DFT results

Formula, Symmetry, System, Functional, Remark, Result, measured
TaMoIr2, "Cmmm, no. 65", -, r2SCAN+SOC, -, density of states within about 0.2 eV of the Fermi energy 0.708 states/eV per atom; average v_F 5.333 10⁵ m/s, -
SiAs, I4mm, -, GAM, -, density of states within about 0.2 eV of the Fermi energy 0.207 states/eV per atom; average v_F 14.60 10⁵ m/s; direction-averaged ω_p 7.832 eV; unscreened plasma energy in the basal plane 9.385 eV; c-axis Drude plasma frequency 2.805 eV; direction-averaged ρλ 11.64 10⁻¹⁶ Ω m², -
Zr2SiAsTe2, "P-4m2, no. 115", under biaxial strain of +2.25% in the (001) plane, r2SCAN+rVV10, -, density of states within about 0.2 eV of the Fermi energy 0.222 states/eV per atom; E(ε) − E(0) 12.26 meV per atom; average in-plane stress (tensile positive) 3.665 GPa, -
SrYAg2, "P4/mmm, no. 123", -, TPSS, "doubtful: the average over energy may be far from the value at the Fermi level itself, and can even change the other way", density of states within about 0.2 eV of the Fermi energy 0.796 states/eV per atom, -
Ti2TaLi, "P4/mmm, no. 123", at the lattice parameters of Ti2TaZn, OFR2, -, density of states within about 0.2 eV of the Fermi energy 1.338 states/eV per atom; average v_F 2.472 10⁵ m/s, -
MgScTi2N, "P4/mmm, no. 123", -, optB88-vdW, -, density of states within about 0.2 eV of the Fermi energy 0.633 states/eV per atom, -
AlSb, "P63/mmc, no. 194", -, HSE06, -, density of states within about 0.2 eV of the Fermi energy 0.273 states/eV per atom; average v_F 8.568 10⁵ m/s, -
La2AgCuSi2, "P-6m2, no. 187", -, r2SCAN, -, density of states within about 0.2 eV of the Fermi energy 0.412 states/eV per atom; direction-averaged ω_p 2.105 eV; unscreened plasma energy in the basal plane 2.510 eV; direction-averaged ρλ 48.10 10⁻¹⁶ Ω m²; ρλ figure of merit for basal-plane transport 35.25 10⁻¹⁶ Ω m², -
MnO, "P63mc, no. 186", -, PBEsol, not the ground state, density of states within about 0.2 eV of the Fermi energy 0.280 states/eV per atom; degree of spin polarisation around E_F -26.89 %; largest local spin magnetic moment μ_spin 4.128 μ_B, "MnO (Fm-3m): ordered moment = 5 μB (for Mn, neutron diffraction)"
Ca2PdPtN2, "Pmmm, no. 47", -, mBEEF, -, density of states within about 0.2 eV of the Fermi energy 0.367 states/eV per atom, -
AlLaPt, "P4/nmm, no. 129", -, r2SCAN, -, density of states within about 0.2 eV of the Fermi energy 0.549 states/eV per atom; direction-averaged ω_p 4.498 eV; unscreened plasma energy in the basal plane 5.063 eV; c-axis Drude plasma frequency 3.068 eV; direction-averaged ρλ 13.98 10⁻¹⁶ Ω m²; ρλ figure of merit for basal-plane transport 11.34 10⁻¹⁶ Ω m², -
ScTe, "P63/mmc, no. 194", under biaxial strain of -0.8% in the (0001) plane, TM, -, density of states within about 0.2 eV of the Fermi energy 0.547 states/eV per atom; E(ε) − E(0) 0.663 meV per atom; average in-plane stress (tensile positive) -0.519 GPa, -
HfVNi2Ge4, P4mm, -, r2SCAN+rVV10, "doubtful: the cells may be in different spin or electronic states, so their differences needn't come from the stated change", density of states within about 0.2 eV of the Fermi energy 0.441 states/eV per atom, -
La4Sc, R-3m, -, r2SCAN, -, density of states within about 0.2 eV of the Fermi energy 1.501 states/eV per atom, -
Nb2VAu, "P4/mmm, no. 123", -, LDA (VWN), -, density of states within about 0.2 eV of the Fermi energy 0.918 states/eV per atom; average v_F 3.759 10⁵ m/s, -
HfRhNiCu, "Pmmm, no. 47", "+1.6% equibiaxial strain in (001), other strain components zero", PBEsol, -, density of states within about 0.2 eV of the Fermi energy 0.277 states/eV per atom; average v_F 3.022 10⁵ m/s; E(ε) − E(0) 9.662 meV per atom; average in-plane stress (tensile positive) 6.828 GPa, -